SSe₃Sn₂ (Pm), under uniaxial strain of +2.4% in the [001] direction, other dimensions fixed by DFT (LDA) (remark: doubtful: the k-points may have missed a band edge, or a crossing of bands) => calculated band-gap energy 0.3 eV